Relaxed structures from a DFT study of C on Ga's site in GaAlSb2 (P-4m2)

They can include metastable forms and reference structures, such as a clean host or a free molecule. Learned potentials proposed many of the starting structures, and made any amorphous part.

A periodic cell (Al12CGa11Sb24, charge +1), relaxed in r2SCAN+rVV10 with forces of up to 0.20 eV/Å left:
48
Lattice="-4.3383 -8.6766 -6.1288 4.3383 -8.6766 6.1288 -8.6766 4.3383 6.1288" pbc="T T T"
Al -6.495 -6.578 -3.132
Sb -2.178 -12.953 -1.562
Sb -6.567 -4.385 -1.587
Sb -2.231 -4.405 -1.606
Sb -6.527 -8.674 -1.513
Sb -2.192 -8.693 -1.481
Ga -4.323 -13.001 0.005
Ga 0.01 -8.68 0.034
Ga -8.772 -4.371 -0.003
Ga -4.391 -4.361 -0.037
Ga -4.38 -8.711 0.05
Sb -0.017 -15.47 1.293
Sb -0.018 -1.888 1.295
Sb -8.669 -6.515 1.528
Sb -4.322 -6.508 1.517
Sb -8.655 -2.185 1.493
Sb -4.349 -2.201 1.51
Sb -4.372 -10.886 1.595
Sb 0.045 -10.881 1.569
Sb 0.049 -6.474 1.562
Al -10.877 -6.428 2.995
Al -10.87 -2.279 2.98
Al -2.152 -2.092 2.994
Al -6.585 -10.872 3.136
Al -2.156 -10.847 3.077
Al -6.488 -6.495 3.059
Al -2.147 -6.492 3.061
Al -6.511 -2.192 3.065
Sb -2.108 -4.286 4.54
Sb -6.446 -8.666 4.588
Sb -2.061 -8.664 4.598
Sb -6.51 -4.345 4.612
Sb -6.522 -0.01 4.58
Sb -6.813 -13.016 4.801
Sb 2.433 -8.661 4.825
Ga -8.637 -8.73 6.076
Ga -4.268 -8.675 6.12
C 4.328 -8.675 6.13
Ga -4.3 -4.308 6.079
Ga -4.368 0.009 6.127
Ga -8.709 0.052 6.074
Ga 0.078 -8.653 6.221
Sb -4.326 -6.482 7.612
Sb -4.339 -2.165 7.633
Sb -0.053 -6.455 7.707
Al -6.428 -6.479 9.263
Al -2.255 -6.474 9.26
Al -6.432 -2.175 9.269

A periodic cell (Al12CGa11Sb24, charge -1), relaxed in r2SCAN+rVV10 with forces of up to 0.13 eV/Å left:
48
Lattice="-4.3383 -8.6766 -6.1288 4.3383 -8.6766 6.1288 -8.6766 4.3383 6.1288" pbc="T T T"
Al -2.254 -10.847 -3.166
Al -6.439 -6.521 -3.152
Al -2.257 -6.542 -3.156
Sb -6.501 -8.681 -1.574
Sb -2.182 -8.701 -1.567
Sb -6.542 -4.371 -1.558
Sb -2.174 -4.379 -1.563
Sb -2.172 -12.993 -1.544
Ga -4.331 -13.023 0.006
Ga -0.005 -13.041 0.034
Ga -4.347 -8.705 -0.009
Ga -0.006 -8.695 -0.005
Ga -8.762 -4.366 -0.031
Ga -4.352 -4.347 -0.028
Ga -0.014 -4.342 0.027
C 0 -0.016 0.018
Sb -0.019 -15.368 1.288
Sb -0.015 -2.01 1.274
Sb -8.684 -6.532 1.506
Sb -4.327 -6.523 1.506
Sb -8.691 -2.199 1.511
Sb -4.331 -2.183 1.512
Sb -4.365 -10.866 1.555
Sb 0.044 -10.838 1.556
Sb 0.046 -6.552 1.553
Al -6.504 -6.53 3.049
Al -6.511 -2.19 3.047
Al -2.096 -2.157 2.973
Al -6.548 -10.916 3.136
Al -2.158 -10.852 3.064
Al 2.224 -10.801 3.14
Al 2.226 -6.566 3.149
Al -2.151 -6.519 3.063
Sb -6.507 -8.69 4.598
Sb -2.115 -8.684 4.614
Sb -6.504 -4.356 4.589
Sb -2.143 -4.317 4.564
Sb -6.531 -0.027 4.591
Sb -6.764 -13.039 4.775
Sb 2.424 -8.683 4.801
Ga -4.318 -8.695 6.122
Ga -4.319 -4.342 6.113
Ga -4.34 -0.018 6.097
Ga 0.093 -8.662 6.152
Sb -4.332 -6.516 7.644
Sb -4.331 -2.178 7.646
Sb -0.027 -6.493 7.695
Al -2.214 -6.472 9.263

A periodic cell (Al12CGa11Sb24, charge -3), relaxed in r2SCAN+rVV10 with forces of up to 0.23 eV/Å left:
48
Lattice="-4.3383 -8.6766 -6.1288 4.3383 -8.6766 6.1288 -8.6766 4.3383 6.1288" pbc="T T T"
Al -2.241 -10.843 -3.157
Al -6.413 -6.568 -3.236
Al -2.216 -6.5 -3.128
Sb -2.288 -13.029 -1.607
Sb -6.514 -8.694 -1.591
Sb -2.179 -8.686 -1.578
Sb -6.456 -4.394 -1.642
Sb -2.189 -4.305 -1.583
Ga -0.164 -13.083 0.021
Ga -4.347 -8.702 -0.014
Ga -0.016 -8.677 0.01
Ga -8.624 -4.355 -0.049
Ga -4.34 -4.321 -0.024
C -12.688 -4.305 0.13
Ga -0.08 -4.274 0.059
Sb 0.095 -15.404 1.282
Sb 0.068 -1.932 1.263
Sb -0.011 -10.858 1.477
Sb -8.674 -6.52 1.508
Sb -4.36 -6.509 1.501
Sb -0.011 -6.51 1.502
Sb -8.672 -2.187 1.514
Sb -4.342 -2.122 1.47
Sb -4.422 -10.869 1.558
Al -2.072 -2.15 2.906
Al -2.178 -10.836 3.028
Al 2.084 -10.689 3.147
Al -6.52 -6.525 3.075
Al -2.179 -6.518 3.051
Al -6.491 -2.153 3.053
Al -6.588 -10.906 3.167
Al 2.095 -6.652 3.155
Sb -2.191 -4.298 4.538
Sb -6.61 -8.68 4.633
Sb -2.224 -8.681 4.609
Sb -6.512 -4.333 4.587
Sb -6.562 -0.007 4.622
Sb -6.635 -13.014 4.84
Sb 2.466 -8.672 4.877
Ga 0.056 -8.637 5.995
Ga -4.414 -8.669 6.142
Ga -4.329 -4.331 6.144
Ga -0.06 -4.346 6.131
Ga -4.351 -0.02 6.111
Sb -4.405 -6.499 7.694
Sb -0.068 -6.515 7.665
Sb -4.396 -2.167 7.689
Al -2.236 -6.448 9.29

A periodic cell (Al12CGa11Sb24, charge -2, atomic moments summing to 0.4 μB), relaxed in r2SCAN+rVV10 with forces of up to 0.15 eV/Å left:
48
Lattice="-4.3383 -8.6766 -6.1288 4.3383 -8.6766 6.1288 -8.6766 4.3383 6.1288" pbc="T T T"
Al -2.253 -10.835 -3.171
Al -6.432 -6.55 -3.185
Al -2.247 -6.541 -3.154
Sb -2.221 -13.006 -1.588
Sb -6.507 -8.693 -1.577
Sb -2.171 -8.697 -1.565
Sb -6.502 -4.385 -1.599
Sb -2.181 -4.361 -1.582
Ga -0.069 -13.072 0.015
Ga -4.342 -8.707 -0.013
Ga -0.002 -8.702 0.014
Ga -8.706 -4.364 -0.048
C -12.92 -4.335 0.038
Ga -4.343 -4.347 -0.035
Ga -0.037 -4.315 0.03
Sb 0.011 -15.402 1.281
Sb 0.011 -1.972 1.26
Sb -4.384 -10.877 1.547
Sb 0.028 -10.864 1.521
Sb -8.681 -6.524 1.502
Sb -4.338 -6.523 1.504
Sb 0.027 -6.539 1.522
Sb -8.686 -2.201 1.505
Sb -4.337 -2.17 1.491
Al -2.088 -2.153 2.943
Al -2.159 -10.852 3.043
Al -6.507 -2.181 3.047
Al -6.557 -10.92 3.148
Al 2.166 -10.766 3.141
Al 2.168 -6.603 3.145
Al -6.512 -6.532 3.057
Al -2.154 -6.526 3.052
Sb -2.164 -4.315 4.544
Sb -6.543 -8.692 4.604
Sb -2.149 -8.69 4.607
Sb -6.508 -4.352 4.587
Sb -6.537 -0.021 4.596
Sb -6.713 -13.032 4.808
Sb 2.421 -8.682 4.824
Ga -4.35 -8.686 6.12
Ga 0.08 -8.655 6.1
Ga -0.019 -4.351 6.117
Ga -4.323 -4.344 6.121
Ga -4.344 -0.023 6.107
Sb -4.359 -6.51 7.663
Sb -0.041 -6.497 7.677
Sb -4.354 -2.185 7.664
Al -2.219 -6.459 9.274

A periodic cell (Al12CGa11Sb24, atomic moments summing to 0.5 μB), relaxed in r2SCAN+rVV10 with forces of up to 0.21 eV/Å left:
48
Lattice="-4.3383 -8.6766 -6.1288 4.3383 -8.6766 6.1288 -8.6766 4.3383 6.1288" pbc="T T T"
Al -2.23 -6.573 -3.15
Al -2.233 -10.8 -3.146
Al -6.463 -6.545 -3.143
Sb -2.174 -12.969 -1.552
Sb -6.558 -4.374 -1.572
Sb -2.203 -4.386 -1.581
Sb -6.511 -8.672 -1.543
Sb -2.188 -8.69 -1.521
Ga -4.326 -13.006 0.007
Ga -4.364 -8.704 0.024
Ga 0.002 -8.678 0.019
Ga -8.77 -4.363 -0.016
Ga -4.374 -4.345 -0.032
Ga -0.023 -4.302 -0.014
C -0.012 0.002 0.011
Sb -0.017 -15.416 1.289
Sb -0.016 -1.939 1.284
Sb -8.68 -6.515 1.523
Sb -4.327 -6.508 1.511
Sb -8.676 -2.186 1.506
Sb -4.339 -2.187 1.517
Sb -4.373 -10.873 1.58
Sb 0.048 -10.855 1.565
Sb 0.05 -6.502 1.561
Al -2.12 -2.121 2.986
Al -6.57 -10.89 3.142
Al -2.157 -10.845 3.07
Al -6.498 -6.506 3.057
Al -2.15 -6.501 3.061
Al -6.512 -2.185 3.06
Sb -6.475 -8.673 4.597
Sb -2.084 -8.669 4.607
Sb -6.507 -4.346 4.605
Sb -2.124 -4.298 4.553
Sb -6.526 -0.012 4.59
Sb -6.797 -13.022 4.796
Sb 2.426 -8.665 4.814
Ga -8.659 -8.715 6.121
Ga -4.288 -8.68 6.122
Ga -4.306 -4.317 6.097
Ga -4.35 0.008 6.114
Ga 0.087 -8.652 6.192
Sb -4.327 -6.492 7.63
Sb -4.334 -2.161 7.64
Sb -0.041 -6.465 7.707
Al -6.438 -6.465 9.268
Al -2.237 -6.466 9.268
Al -6.44 -2.195 9.275

A periodic cell (Al24CGa23Sb48, charge +1), relaxed in r2SCAN+rVV10:
96
Lattice="8.6766 0 -12.2576 4.3383 13.0149 -6.1288 8.6766 4.3383 12.2576" pbc="T T T"
Sb 10.86 8.727 -13.82
Sb 10.833 13.017 -13.749
Sb 15.206 13.026 -13.738
Ga 13.009 8.689 -12.273
Ga 13.016 13.015 -12.239
Sb 8.678 1.895 -10.93
Sb 8.683 6.437 -10.758
Sb 13.012 6.514 -10.754
Sb 12.996 10.842 -10.728
Sb 8.632 10.852 -10.678
Sb 17.387 15.221 -10.677
Al 10.828 2.091 -9.254
Al 10.846 6.487 -9.205
Al 10.831 10.825 -9.173
Al 15.166 10.844 -9.189
Al 15.185 15.184 -9.181
Sb 6.526 4.284 -7.689
Sb 10.808 4.289 -7.706
Sb 6.516 8.652 -7.665
Sb 15.18 8.672 -7.653
Sb 10.753 13.009 -7.652
Sb 10.858 8.642 -7.635
Sb 15.136 13.011 -7.65
Sb 6.223 13.015 -7.458
Ga 12.992 4.308 -6.16
Ga 8.673 4.321 -6.138
Ga 13.035 8.64 -6.095
Ga 8.68 8.663 -6.128
Ga 8.574 13.01 -6.092
Ga 12.951 13.009 -6.132
Ga 17.315 13.014 -6.134
Sb 4.336 11.131 -4.797
Sb 4.295 2.155 -4.554
Sb 8.67 2.168 -4.591
Sb 13.044 6.444 -4.574
Sb 8.689 6.49 -4.614
Sb 4.35 6.573 -4.633
Sb 8.681 10.832 -4.603
Sb 13.006 10.839 -4.612
Sb 17.349 10.849 -4.612
Sb 13.009 15.185 -4.616
Sb 17.339 15.176 -4.6
Al 6.493 2.17 -3.054
Al 6.513 6.52 -3.08
Al 10.858 6.495 -3.063
Al 10.85 10.845 -3.058
Al 6.488 10.934 -3.118
Al 15.18 10.858 -3.077
Al 19.527 10.877 -3.087
Al 10.851 15.183 -3.064
Al 15.167 15.188 -3.061
Al 19.534 15.262 -3.12
Al 15.244 6.475 -3.015
Sb 6.465 8.726 -1.587
Sb 10.932 4.336 -1.514
Sb 2.191 4.364 -1.54
Sb 6.537 4.352 -1.529
Sb 10.84 8.672 -1.532
Sb 15.165 8.681 -1.544
Sb 10.845 13.016 -1.521
Sb 15.18 13.016 -1.526
Sb 15.46 4.338 -1.327
Ga 17.353 8.586 -0.058
Ga 4.361 4.343 -0.011
Ga 8.726 4.346 -0.006
Ga 13.112 4.341 0.045
C 17.349 4.341 0.003
Ga 8.648 8.709 -0.043
Ga 13.005 8.675 -0.004
Ga 8.713 13.038 0.049
Ga 13.013 13.004 -0.006
Ga 17.346 13.011 -0.001
Sb 4.345 2.177 1.519
Sb 8.66 6.531 1.491
Sb 12.999 6.518 1.531
Sb 8.662 10.846 1.526
Sb 13.009 10.841 1.518
Sb 13.006 15.179 1.509
Al 15.199 6.432 3.006
Al 6.503 6.512 3.05
Al 15.185 10.815 3.047
Al 10.818 6.518 3.058
Al 10.839 10.837 3.055
Al 10.91 15.209 3.129
Al 15.106 15.197 3.125
Sb 6.496 4.341 4.59
Sb 10.829 4.346 4.601
Sb 10.842 8.679 4.604
Sb 10.814 13.008 4.598
Ga 8.659 4.337 6.119
Ga 8.672 8.687 6.12
Ga 13.009 8.674 6.127
Ga 13.006 13.11 6.079
Ga 12.987 4.337 6.152
Sb 8.672 6.51 7.635
Al 10.77 6.494 9.254

A periodic cell (Al24CGa23Sb48, charge -1), relaxed in r2SCAN+rVV10:
96
Lattice="8.6766 0 -12.2576 4.3383 13.0149 -6.1288 8.6766 4.3383 12.2576" pbc="T T T"
Al 10.902 10.885 -15.382
Al 10.853 6.525 -15.323
Sb 10.844 8.715 -13.805
Sb 10.837 13.02 -13.786
Sb 15.188 13.024 -13.783
Ga 13.009 8.682 -12.275
Ga 13.012 13.016 -12.265
Ga 8.68 4.25 -12.249
Ga 8.678 8.678 -12.239
Ga 8.676 13.015 -12.24
Sb 8.67 1.95 -10.9
Sb 8.678 6.465 -10.748
Sb 13.009 6.512 -10.743
Sb 13.005 10.845 -10.733
Sb 8.638 10.857 -10.691
Sb 17.382 15.206 -10.69
Al 6.562 2.139 -9.254
Al 10.783 2.131 -9.264
Al 6.515 6.502 -9.191
Al 10.838 6.492 -9.193
Al 10.834 10.841 -9.185
Al 15.176 10.85 -9.189
Al 6.469 10.912 -9.118
Sb 6.515 4.309 -7.678
Sb 10.835 4.3 -7.685
Sb 6.496 8.683 -7.655
Sb 10.847 8.663 -7.642
Sb 15.184 8.679 -7.643
Sb 10.792 13.013 -7.647
Sb 15.17 13.02 -7.644
Sb 6.27 13.021 -7.479
Ga 8.578 13.02 -6.151
Ga 4.344 4.334 -6.12
Ga 8.678 4.334 -6.144
Ga 13 4.325 -6.134
Ga 8.667 8.683 -6.127
Ga 13.018 8.657 -6.105
Ga 4.337 8.767 -6.111
Ga 12.979 13.014 -6.136
Ga 17.351 13.028 -6.126
Sb 4.33 11.078 -4.774
Sb 4.304 2.161 -4.571
Sb 8.674 2.17 -4.604
Sb 4.338 6.547 -4.624
Sb 8.679 6.504 -4.612
Sb 13.046 6.478 -4.576
Sb 13.005 10.848 -4.603
Sb 8.659 10.859 -4.606
Sb 17.35 10.856 -4.6
Sb 13.011 15.188 -4.606
Sb 17.357 15.197 -4.597
Al 6.498 2.167 -3.063
Al 10.847 2.179 -3.058
Al 6.501 6.518 -3.075
Al 10.853 6.503 -3.067
Al 6.439 10.895 -3.132
Al 10.832 10.855 -3.063
Al 15.178 10.851 -3.058
Al 15.182 15.188 -3.06
Al 2.138 2.114 -2.993
Al 15.215 6.447 -2.993
Sb 6.484 8.715 -1.569
Sb 2.164 4.344 -1.533
Sb 6.513 4.347 -1.528
Sb 10.892 4.344 -1.51
Sb 10.845 8.679 -1.526
Sb 15.189 8.674 -1.527
Sb 10.843 13.024 -1.513
Sb 15.181 13.019 -1.512
Sb 15.411 4.347 -1.341
Ga 4.337 4.334 -0.006
Ga 8.696 4.343 -0.01
Ga 13.104 4.344 -0.008
C 17.346 4.343 0.002
Ga 8.654 8.697 -0.027
Ga 13.02 8.671 0.003
Ga 8.676 13.041 0.022
Ga 13.013 13.024 0.018
Sb 4.33 2.164 1.523
Sb 8.671 6.521 1.51
Sb 13.016 6.504 1.533
Sb 13.015 10.845 1.528
Sb 8.67 10.853 1.524
Sb 13.009 15.193 1.547
Al 6.502 2.176 3.064
Al 6.503 6.514 3.06
Al 10.839 6.519 3.064
Al 10.842 10.856 3.069
Al 10.877 15.256 3.144
Sb 6.505 4.345 4.607
Sb 10.841 4.346 4.611
Sb 10.842 8.685 4.612
Sb 10.849 13.03 4.607
Ga 8.673 4.34 6.141
Ga 8.677 8.674 6.145
Sb 8.676 6.505 7.673

A periodic cell (Al24CGa23Sb48, atomic moments summing to 0.5 μB), relaxed in r2SCAN+rVV10:
96
Lattice="8.6766 0 -12.2576 4.3383 13.0149 -6.1288 8.6766 4.3383 12.2576" pbc="T T T"
Al 10.852 6.53 -15.331
Sb 10.855 8.72 -13.81
Sb 10.837 13.018 -13.763
Sb 15.196 13.024 -13.759
Ga 13.011 8.683 -12.272
Ga 8.676 8.674 -12.246
Ga 8.663 13.012 -12.235
Ga 13.015 13.015 -12.247
Sb 8.672 1.922 -10.911
Sb 8.682 6.451 -10.748
Sb 13.012 6.511 -10.746
Sb 13.003 10.842 -10.728
Sb 8.637 10.852 -10.682
Sb 17.385 15.214 -10.685
Al 10.805 2.11 -9.26
Al 6.511 6.488 -9.198
Al 10.844 6.488 -9.197
Al 10.835 10.832 -9.177
Al 15.174 10.846 -9.186
Sb 6.521 4.295 -7.68
Sb 10.821 4.292 -7.694
Sb 6.505 8.666 -7.657
Sb 10.852 8.651 -7.637
Sb 15.183 8.674 -7.645
Sb 10.769 13.009 -7.647
Sb 15.153 13.016 -7.646
Sb 6.245 13.016 -7.47
Ga 4.338 4.335 -6.123
Ga 8.677 4.327 -6.138
Ga 12.995 4.317 -6.147
Ga 13.026 8.647 -6.099
Ga 8.674 8.673 -6.125
Ga 8.57 13.011 -6.119
Ga 12.964 13.012 -6.134
Ga 17.333 13.022 -6.128
Sb 4.333 11.102 -4.781
Sb 4.301 2.157 -4.56
Sb 8.673 2.169 -4.594
Sb 8.686 6.498 -4.612
Sb 13.045 6.46 -4.574
Sb 4.345 6.559 -4.626
Sb 8.672 10.845 -4.6
Sb 13.007 10.843 -4.607
Sb 17.349 10.853 -4.605
Sb 13.011 15.186 -4.61
Sb 17.348 15.188 -4.597
Al 6.496 2.167 -3.055
Al 10.849 2.173 -3.055
Al 6.508 6.518 -3.077
Al 10.857 6.5 -3.063
Al 6.463 10.913 -3.124
Al 10.843 10.85 -3.059
Al 15.179 10.854 -3.065
Al 15.175 15.187 -3.059
Al 19.557 15.242 -3.12
Al 15.229 6.46 -3.001
Sb 6.476 8.719 -1.577
Sb 6.527 4.349 -1.528
Sb 10.911 4.34 -1.513
Sb 2.179 4.353 -1.533
Sb 10.844 8.677 -1.528
Sb 15.181 8.676 -1.533
Sb 10.843 13.019 -1.515
Sb 15.183 13.017 -1.518
Sb 15.435 4.342 -1.332
Ga 4.351 4.337 -0.006
Ga 8.711 4.344 -0.007
Ga 13.105 4.343 0.018
C 17.346 4.342 0.007
Ga 17.357 8.586 -0.018
Ga 8.652 8.704 -0.035
Ga 13.015 8.674 0
Ga 8.692 13.039 0.035
Ga 13.014 13.015 0.007
Sb 4.338 2.168 1.522
Sb 8.666 6.527 1.5
Sb 13.01 6.511 1.533
Sb 8.668 10.849 1.526
Sb 13.011 10.843 1.524
Sb 13.008 15.185 1.529
Al 15.22 6.454 3.008
Al 6.508 2.171 3.066
Al 6.505 6.512 3.057
Al 10.83 6.517 3.06
Al 10.841 10.848 3.065
Al 10.894 15.234 3.138
Al 15.127 15.222 3.134
Sb 6.502 4.342 4.601
Sb 10.836 4.345 4.607
Sb 10.842 8.681 4.609
Sb 10.831 13.02 4.605
Ga 8.668 4.338 6.132
Ga 8.676 8.679 6.136
Ga 13.008 13.108 6.117
Sb 8.674 6.507 7.657
Al 10.793 6.472 9.263

A periodic cell (Al12CGa11Sb24, charge -1), relaxed in r2SCAN+rVV10:
48
Lattice="-4.3383 -8.6766 -6.1288 4.3383 -8.6766 6.1288 -8.6766 4.3383 6.1288" pbc="T T T"
Al -6.468 -6.602 -3.173
Sb -2.205 -13.035 -1.561
Sb -6.461 -4.395 -1.631
Sb -2.176 -4.31 -1.607
Sb -6.536 -8.687 -1.516
Sb -2.208 -8.69 -1.527
Ga -0.033 -13.129 -0.036
Ga -4.373 -8.711 0.035
Ga -0.038 -8.672 -0.009
Ga -8.622 -4.354 -0.048
Ga -4.328 -4.344 -0.046
Ga -8.686 -8.68 0.05
C -11.91 -4.342 0.799
Sb 0.096 -15.462 1.369
Sb 0.097 -1.907 1.369
Sb -0.03 -10.899 1.48
Sb -8.664 -6.49 1.53
Sb -4.349 -6.503 1.504
Sb -0.023 -6.44 1.475
Sb -8.646 -2.189 1.509
Sb -4.336 -2.16 1.469
Sb -4.42 -10.896 1.579
Al -2.19 -10.848 3.039
Al -10.86 -6.5 3.039
Al -2.177 -6.493 3.04
Al -10.846 -2.198 3.024
Al -2.119 -2.093 2.959
Al 2.097 -10.721 3.092
Al 2.085 -6.594 3.107
Al -6.503 -6.5 3.069
Al -6.479 -2.17 3.05
Al -6.594 -10.895 3.189
Sb -2.15 -4.287 4.533
Sb -6.5 -8.662 4.619
Sb -2.195 -8.667 4.581
Sb -6.513 -4.329 4.606
Sb -6.494 -0.01 4.605
Sb 2.302 -8.654 4.743
Sb -6.664 -13.012 4.909
Ga 0.013 -8.654 6.053
Ga -0.017 -4.357 6.131
Ga -4.314 -4.305 6.118
Ga -8.701 0.115 6.076
Ga -4.333 -8.661 6.166
Sb -4.364 -6.467 7.677
Sb -0.075 -6.51 7.684
Sb -4.382 -2.176 7.703
Al -2.238 -6.451 9.305

A periodic cell (Al12CGa11Sb24, charge +1), relaxed in HSE06:
48
Lattice="-4.3383 -8.6766 -6.1288 4.3383 -8.6766 6.1288 -8.6766 4.3383 6.1288" pbc="T T T"
Al -6.499 -6.581 -3.132
Sb -2.181 -12.957 -1.562
Sb -6.56 -4.389 -1.587
Sb -2.23 -4.399 -1.599
Sb -6.526 -8.677 -1.518
Sb -2.189 -8.692 -1.489
Ga -4.329 -13 0.009
Ga -4.378 -8.705 0.046
Ga 0.013 -8.682 0.029
Ga -8.765 -4.369 0
Ga -4.39 -4.362 -0.027
Sb -0.01 -15.469 1.299
Sb -0.014 -1.888 1.299
Sb -8.671 -6.515 1.53
Sb -4.324 -6.51 1.526
Sb -8.662 -2.187 1.498
Sb -4.35 -2.198 1.516
Sb -4.368 -10.88 1.595
Sb 0.039 -10.877 1.573
Sb 0.048 -6.479 1.563
Al -10.872 -6.43 3
Al -10.865 -2.271 2.989
Al -2.154 -2.092 2.993
Al -6.581 -10.866 3.13
Al -2.157 -10.85 3.08
Al -6.491 -6.496 3.06
Al -2.145 -6.49 3.061
Al -6.514 -2.191 3.062
Sb -2.113 -4.285 4.538
Sb -6.448 -8.667 4.587
Sb -2.066 -8.664 4.593
Sb -6.505 -4.342 4.603
Sb -6.519 -0.011 4.577
Sb -6.814 -13.012 4.8
Sb 2.431 -8.666 4.811
Ga -8.64 -8.723 6.075
Ga -4.269 -8.678 6.122
C 4.321 -8.674 6.129
Ga -4.303 -4.308 6.082
Ga -8.705 0.046 6.072
Ga -4.367 0.008 6.129
Ga 0.072 -8.655 6.217
Sb -4.324 -6.486 7.615
Sb -4.336 -2.165 7.638
Sb -0.052 -6.459 7.708
Al -6.43 -6.49 9.252
Al -2.255 -6.478 9.259
Al -6.432 -2.169 9.262

A periodic cell (Al12CGa11Sb24, net moment 1 μB), relaxed in HSE06:
48
Lattice="-4.3383 -8.6766 -6.1288 4.3383 -8.6766 6.1288 -8.6766 4.3383 6.1288" pbc="T T T"
Al -2.232 -6.573 -3.151
Al -2.231 -10.799 -3.147
Al -6.462 -6.544 -3.143
Sb -2.175 -12.969 -1.558
Sb -6.555 -4.374 -1.577
Sb -2.204 -4.385 -1.587
Sb -6.513 -8.672 -1.549
Sb -2.185 -8.69 -1.525
Ga -4.326 -13.009 0.011
Ga -4.365 -8.702 0.022
Ga 0.003 -8.681 0.023
Ga -8.771 -4.36 -0.018
Ga -4.373 -4.348 -0.028
Ga -0.024 -4.3 -0.015
C -0.011 -0.001 0.015
Sb -0.017 -15.414 1.291
Sb -0.016 -1.941 1.291
Sb -8.681 -6.513 1.525
Sb -4.328 -6.511 1.519
Sb -8.677 -2.188 1.514
Sb -4.339 -2.185 1.519
Sb -4.374 -10.871 1.582
Sb 0.047 -10.858 1.573
Sb 0.049 -6.5 1.563
Al -2.122 -2.121 2.985
Al -6.568 -10.89 3.141
Al -2.159 -10.846 3.069
Al -6.5 -6.506 3.056
Al -2.149 -6.5 3.061
Al -6.511 -2.185 3.059
Sb -2.121 -4.297 4.549
Sb -6.472 -8.672 4.593
Sb -2.085 -8.669 4.602
Sb -6.508 -4.345 4.599
Sb -6.524 -0.012 4.586
Sb -6.798 -13.022 4.79
Sb 2.429 -8.665 4.809
Ga -8.659 -8.713 6.119
Ga -4.288 -8.682 6.125
Ga -4.307 -4.315 6.096
Ga -4.35 0.005 6.117
Ga 0.087 -8.649 6.19
Sb -4.328 -6.491 7.632
Sb -4.334 -2.164 7.648
Sb -0.042 -6.467 7.714
Al -6.437 -6.464 9.268
Al -2.239 -6.466 9.267
Al -6.442 -2.195 9.274

A periodic cell (Al12CGa11Sb24, charge -1), relaxed in HSE06:
48
Lattice="-4.3383 -8.6766 -6.1288 4.3383 -8.6766 6.1288 -8.6766 4.3383 6.1288" pbc="T T T"
Al -2.253 -10.847 -3.167
Al -6.437 -6.521 -3.152
Al -2.259 -6.542 -3.157
Sb -6.502 -8.681 -1.58
Sb -2.179 -8.701 -1.572
Sb -6.539 -4.371 -1.562
Sb -2.175 -4.379 -1.569
Sb -2.173 -12.993 -1.549
Ga -4.33 -13.026 0.01
Ga -0.005 -13.039 0.032
Ga -4.348 -8.702 -0.01
Ga -0.006 -8.698 -0.001
Ga -8.762 -4.363 -0.032
Ga -4.351 -4.35 -0.025
Ga -0.015 -4.34 0.025
C 0.001 -0.019 0.022
Sb -0.02 -15.366 1.29
Sb -0.016 -2.013 1.282
Sb -8.685 -6.531 1.507
Sb -4.328 -6.525 1.513
Sb -8.691 -2.201 1.518
Sb -4.332 -2.181 1.514
Sb -4.366 -10.864 1.557
Sb 0.044 -10.84 1.564
Sb 0.045 -6.551 1.555
Al -6.506 -6.53 3.048
Al -6.509 -2.189 3.047
Al -2.098 -2.157 2.972
Al -6.547 -10.915 3.135
Al -2.16 -10.852 3.064
Al 2.224 -6.566 3.148
Al -2.15 -6.519 3.062
Sb -6.504 -8.69 4.594
Sb -2.116 -8.683 4.608
Sb -6.505 -4.356 4.583
Sb -2.14 -4.316 4.56
Sb -6.528 -0.027 4.587
Sb -6.765 -13.038 4.769
Sb 2.427 -8.683 4.797
Ga -4.317 -8.698 6.125
Ga -4.32 -4.34 6.112
Ga -4.339 -0.02 6.101
Ga 0.093 -8.66 6.15
Sb -4.332 -6.515 7.646
Sb -0.028 -6.495 7.703
Sb -4.332 -2.181 7.654
Al -6.451 -6.462 9.269
Al -2.216 -6.472 9.262

A periodic cell (Al12CGa11Sb24, charge -3), relaxed in HSE06:
48
Lattice="-4.3383 -8.6766 -6.1288 4.3383 -8.6766 6.1288 -8.6766 4.3383 6.1288" pbc="T T T"
Al -6.397 -6.596 -3.274
Al -2.227 -10.87 -3.111
Al -2.194 -6.477 -3.081
Sb -6.442 -4.421 -1.665
Sb -2.239 -13.055 -1.572
Sb -6.523 -8.701 -1.606
Sb -2.162 -8.687 -1.571
Sb -2.141 -4.276 -1.567
Ga -8.607 -4.357 -0.071
Ga -4.322 -4.329 -0.057
Ga -4.354 -8.711 -0.036
Ga -0.021 -8.675 0.037
Ga -0.127 -13.129 0.052
Ga -0.049 -4.208 0.082
C -12.429 -4.305 0.327
Sb 0.168 -15.441 1.296
Sb 0.133 -1.883 1.289
Sb -0.053 -10.882 1.462
Sb -8.681 -6.505 1.517
Sb -4.375 -6.515 1.483
Sb -0.047 -6.471 1.469
Sb -8.671 -2.194 1.516
Sb -4.344 -2.143 1.467
Sb -4.449 -10.88 1.551
Al -2.053 -2.14 2.872
Al -2.21 -10.859 3.018
Al -2.2 -6.508 3.029
Al 2.042 -10.716 3.1
Al 2.044 -6.618 3.105
Al -6.524 -6.514 3.07
Al -6.491 -2.153 3.054
Al -6.611 -10.908 3.18
Sb -2.187 -4.289 4.515
Sb -6.598 -8.671 4.627
Sb -2.272 -8.683 4.579
Sb -6.52 -4.327 4.589
Sb -6.55 -0.007 4.625
Sb 2.257 -8.669 4.74
Sb -6.639 -13.005 4.88
Ga -0.037 -8.654 6.011
Ga -0.052 -4.365 6.117
Ga -4.327 -4.315 6.129
Ga -4.343 -0.005 6.121
Ga -4.42 -8.667 6.158
Sb -4.408 -6.483 7.693
Sb -0.087 -6.524 7.676
Sb -4.409 -2.161 7.694
Al -2.254 -6.44 9.315
